Simulation summary

## AlGa3Se4Te2 (space group Cm)
r2SCAN results
hole mass (harmonic mean over directions): 0.830 m_e

## Br2 Ge1 Se1 Sr4 (space group P2/m)
r2SCAN results
remark: doubtful: the gap is so narrow that the bands may be inverted
hole mass (harmonic mean over directions): 0.309 m_e

## C2 N2 Se2 Sn1 (space group P-1), using the SnC2N2S2 cell parameters
r2SCAN+rVV10 results
hole mass (harmonic mean over directions): 0.554 m_e

## Br2 Li5 N1 (space group Immm)
PBEsol+D3(BJ) results
remark: doubtful
hole mass (harmonic mean over directions): 4.073 m_e

## SrSc2O4 (strontium scandate) (space group C2/m)
vdW-DF2 results
remark: doubtful
hole mass (harmonic mean over directions): 3.189 m_e

## Ge1 La1 Te3 (space group P-31m)
rev-vdW-DF2 results
hole mass (harmonic mean over directions): 0.545 m_e

## Br6 Ge1 K2 (space group I4/m)
LDA results
remark: doubtful
hole mass (harmonic mean over directions): 1.195 m_e

## C20H8S2 (space group P21/c)
LDA results
remark: doubtful
hole mass (harmonic mean over directions): 2.742 m_e

## Cu2 Se2 Si1 Te2 Zn1 (space group C2)
PBEsol results
hole mass (harmonic mean over directions): 0.348 m_e
shear modulus (Hill average): 27.76 GPa
Young's modulus (Hill average): 72.97 GPa
Poisson's ratio (Hill average): 0.314
longitudinal speed of sound in a polycrystal: 4.261 km/s

## N2 O8 Sn1 Sr1 (space group C2/m)
r2SCAN results
remark: doubtful
hole mass (harmonic mean over directions): 2.140 m_e

## Al1 Cu1 Mg2 S4 (space group I-42m)
PBEsol results
hole mass (harmonic mean over directions): 1.133 m_e
shear modulus (Hill average): 23.65 GPa
Young's modulus (Hill average): 63.90 GPa
elastic constant C11: 88.51 GPa
elastic constant C12: 62.10 GPa

## Al1 Ba1 Ge1 H1 (space group P3m1), under uniaxial strain of +0.5% in the [0001] direction
TASK results
hole mass (harmonic mean over directions): 1.038 m_e

## Al1 Cl6 Y1 (space group C2), ε_biax = +2% in the (001) plane
HSE06+D3 results
remark: doubtful
hole mass (harmonic mean over directions): 2.737 m_e

## Rh1 Sn1 Te1 (space group P21/c)
r2SCAN results
remark: doubtful: the gap is so narrow that the bands may be inverted
hole mass (harmonic mean over directions): 0.251 m_e

## Br2 Cl4 Se1 Tl2 (space group I4/mmm), ε_biax = -3% in the (001) plane
HSE06 results
remark: doubtful
hole mass (harmonic mean over directions): 2.555 m_e

## Xe (space group P63/mmc), at 4.5 GPa
rVV10 results
hole mass (harmonic mean over directions): 0.822 m_e

## Ag2 Ca1 S4 Sn1 (space group I-42m)
r2SCAN results
remark: doubtful
hole mass (harmonic mean over directions): 0.785 m_e

## Ba2Pd2TeSeO12 (space group C2), on the lattice of Ca2Pd2TeSeO12
r2SCAN+rVV10 results
hole mass (harmonic mean over directions): 1.883 m_e

## MgMnF6 (space group P312)
WC results
remark: doubtful
hole mass (harmonic mean over directions): 5.177 m_e

## wurtzite GaP (space group P63mc)
LDA results
hole mass (harmonic mean over directions): 0.238 m_e
experiment: GaP (F-43m): hole mass = 0.6 m_e (weighted average)

## Be4 Cd1 S5 (space group P3m1)
GLLB-SC results
hole mass (harmonic mean over directions): 0.806 m_e

## Be2 Cd1 Mg1 Se4 (space group P3m1)
PBEsol results
hole mass (harmonic mean over directions): 0.402 m_e
shear modulus (Hill average): 18.37 GPa
Young's modulus (Hill average): 49.92 GPa
elastic constant C11: 85.30 GPa
elastic constant C12: 39.05 GPa

## In3Al2Sb4As (space group Imm2)
mBEEF results
hole mass (harmonic mean over directions): 0.090 m_e

## WO3 (space group Pbcn), at 12 GPa
PBEsol results
remark: doubtful: the result may have an error that comes from the set-up or the analysis
hole mass (harmonic mean over directions): 2.252 m_e

## Ba2ScBiO6 (space group R-3)
WC results
remark: doubtful
hole mass (harmonic mean over directions): 1.174 m_e

## Mg8 Se1 Te7 (space group R3m)
PBEsol results
hole mass (harmonic mean over directions): 0.520 m_e

## MgBi2O4 (space group C2/m)
r2SCAN results
hole mass (harmonic mean over directions): 0.955 m_e

## monoclinic benzene (C6H6), at a pressure of 3 GPa
HSE06+D3 results
remark: doubtful
hole mass (harmonic mean over directions): 1.880 m_e

## cubic perovskite strontium stannate
HSE06 results
remark: doubtful
hole mass (harmonic mean over directions): 0.996 m_e

## Al2 As1 Bi1 H2 Rb2 (space group Pm), under uniaxial strain of -1.6% in the [010] direction
r2SCAN results
remark: doubtful
hole mass (harmonic mean over directions): 0.282 m_e

## K1 P2 Tl1 Zn2 (space group P-3m1)
r2SCAN-L results
hole mass (harmonic mean over directions): 0.224 m_e

## KYHfTiO6 (space group F-43m), at 2 GPa
mBJ results
hole mass (harmonic mean over directions): 1.394 m_e